AlGaS$_3$ (Cm, No. 8) was studied in GGA-PBEsol, where its atomic volume equals 18.9 A^3/atom.
Ga$_2$InScO$_6$ (R3, No. 146) was studied in DFT-LDA, where its electron effective mass equals 0.30 mₑ.
In2Ga3BAl2P8 (Pm) was studied in SCAN (remark: doubtful: it includes the strain energy of another functional's geometry), where its mixing energy relative to InGa$_2$AlP$_4$ and InB$_2$AlP$_4$ in the Amm2 structure equals 21.93 meV atom⁻¹.
Al$_2$CoRh (P4/mmm, No. 123) was studied in WC, where its density of states within about 0.2 eV of the Fermi energy equals 0.356 states/eV per atom, its avg. Fermi velocity v$_F$ equals 3.618 10⁵ m/s, its spin polarisation near the Fermi level equals 25.63 % and its largest local spin magnetic moment μ$_{spin}$ equals 0.278 μ_B.
Within GGA-PBEsol, the (11$\bar{2}$0) facet of TaLi$_2$SbO$_6$ (R$\bar{3}$, No. 148) (7.8 Å thin film) is found to have an electron affinity of 5.08 eV.
Hf$_5$N$_5$S$_2$ (C2/m, No. 12) was studied in SevenNet-l3i5 (machine-learned potential), where its B$_0$ equals 156 GPa.
V$_\text{In}^{0}$ (site 2 of 6) in In$_6$GaP$_7$ (R3m, No. 160) (cell size N$_{atoms}$ = 42) was studied in GGA-PBEsol (remark: doubtful), where its M$_{tot}$ per cell equals 0.975 μ_B and its largest local spin magnetic moment μ$_{spin}$ equals 0.132 μ_B.
Within GGA-PBEsol, a neutral H interstitial in Si6GeC5 (P31m) (36-atom cell, from the pure elements) (remark: doubtful: it includes the strain energy of another functional's geometry) is found to have a defect formation enthalpy ΔH$_f$ of 1.88 eV.
Within HSE06@PBE, a nanosheet of MoSeTe (P$\bar{3}$m1, No. 164) (3-layer slab) is found to have a computed direct band gap of 1.850 eV.
Within HSE06@PBE, MgLiAs (F$\bar{4}$3m, No. 216) is found to have a computed VBM–CBM gap of 1.97 eV.
Within HSE, Al$_3$PAs$_2$ (Cm, No. 8) is found to have a computed largest gap near E$_F$ of 2.140 eV and a computed HOMO-LUMO gap of 2.140 eV.
Hf$_\text{Sc}$ in ordered Sc$_{0.25}$Ga$_{0.5}$Al$_{0.25}$N (P3m1, No. 156) (1/4 substitution) was studied in GGA-PBE, where its unit-cell parameter a equals 3.271 Å, its unit-cell parameter c equals 10.59 Å, its ⟨d$_{NN}$⟩ (dopant site, 4-fold coordination) equals 2.049 Å and its ΔV$_{atom}$/V$_{atom}$ equals 0.610 %.
Within GGA-PBEsol, ordered ZnSe$_{0.5}$Te$_{0.5}$ (Pmn2$_1$, No. 31) is found to have a hole effective mass (harmonic mean over directions) of 0.207 mₑ, a G$_{VRH}$ of 25.42 GPa and an aggregate Young's modulus Y (VRH) of 66.31 GPa.
The (100) facet of PdRuGdSi$_2$ (I$\bar{4}$m2, No. 119) (8.2 Å thin film) was studied in GGA-PBE, where its average nearest-neighbor distance equals 2.519 Å, its slab thickness between the outermost nuclei equals 6.359 Å and its separation of the closest pair of atoms equals 2.357 Å.
A nanosheet of CdGeI$_4$ (Pm, No. 6) (2-layer slab) was studied in PBE+D3(BJ), where its computed direct band gap equals 2.371 eV.
Within r²SCAN, the (110) facet of BiCdS$_2$Br (C2/m, No. 12) (7.8 Å thin film) is found to have an electron affinity of 4.15 eV.